With PBEsol+D3(BJ), we obtain for GaBP2 in P-4m2 a formation energy per atom of -0.17 eV/atom.

Calculations on chalcopyrite BeCN2 with RPA@r2SCAN yield a formation energy per atom of -0.45 eV/atom.

Calculations on Pb4Zn2Se5Te in P3m1 with HSE06 hybrid DFT (remark: doubtful: it includes the strain energy of another functional's geometry) yield a formation energy per atom of -0.51 eV/atom.

With rSCAN, we obtain for Ta3Nb2VAs3P3 in C2 (remark: doubtful: it includes the strain energy of another functional's geometry) a formation energy per atom of -0.83 eV/atom.

With HSE06 hybrid DFT, we obtain for SrScIr2Ga2 in P-3m1 a formation energy per atom of -0.79 eV/atom.

With r2SCAN meta-GGA, we obtain for Co3RuNi4Si4 in Cc a formation energy per atom of -0.41 eV/atom.

With DFT (PBEsol), we obtain for Dy3Zn3Si2Ge in P-62m a formation energy per atom of -0.60 eV/atom.

Calculations on W2GaC in R-3m with DFT (PBEsol) yield a formation energy per atom of 0.10 eV/atom.

Calculations on Ce2Ni4InSi3 in P-4m2 with LAK (remark: doubtful: it includes the strain energy of another functional's geometry) yield a formation energy per atom of -0.59 eV/atom.

Calculations on CrSiS3 in R-3 with r2SCAN+rVV10 (remark: not the ground state) yield a formation energy per atom of -0.89 eV/atom.

With WC, we obtain for Ca3In4O9 in R32 (remark: doubtful: it includes the strain energy of another functional's geometry) a formation energy per atom of -2.14 eV/atom.

Calculations on Sc8SnSi3N2 in Amm2 with HSE06 hybrid DFT (remark: doubtful: it includes the strain energy of another functional's geometry) yield a formation energy per atom of -1.10 eV/atom.

With MS0, we obtain for BaSP2O8 in C2/m a formation energy per atom of -2.00 eV/atom.

With r2SCAN+rVV10, we obtain for Mo4Co2NiRu in Pmm2 (remark: doubtful: it includes the strain energy of another functional's geometry) a formation energy per atom of 0.14 eV/atom.

With HSE06 hybrid DFT, we obtain for Cu2BiScSe4 in I-42m a formation energy per atom of -0.71 eV/atom.

With PBEsol+D3(BJ), we obtain for Cd3PbS2Te2 in Pm (remark: doubtful: it includes the strain energy of another functional's geometry) a formation energy per atom of -0.29 eV/atom.

Calculations on Y2Pt2Ga3 in C2/m with rVV10 (remark: doubtful: it includes the strain energy of another functional's geometry) yield a formation energy per atom of -0.87 eV/atom.

With DFT-LDA, we obtain for RuF2I2 in Cmmm (remark: doubtful: it includes the strain energy of another functional's geometry) a formation energy per atom of -1.21 eV/atom.

With BEEF-vdW, we obtain for MoW3Rh8 in P-1 (remark: doubtful: it includes the strain energy of another functional's geometry) a formation energy per atom of -0.22 eV/atom.

Calculations on PbHgSi2P4 in I-4 with PET-OMat-S (machine-learned potential) (remark: doubtful: it relaxed to a cell whose proportions differ from the given one's by over 8%) yield a formation energy per atom of 0.02 eV/atom.

Calculations on CoNi3 in I4/mmm with r2SCAN-L (remark: doubtful: it includes the strain energy of another functional's geometry) yield a formation energy per atom of 0.01 eV/atom.

With r2SCAN meta-GGA, we obtain for Fe5Pt6Pd in Cmmm a formation energy per atom of -0.31 eV/atom.

With DFT-LDA, we obtain for Zn2Mg2SSe3 in P3m1 (remark: doubtful: it includes the strain energy of another functional's geometry) a formation energy per atom of -0.97 eV/atom.

With DFT (PBEsol), we obtain for ZrNb3N4 in Pm-3m a formation energy per atom of -1.39 eV/atom.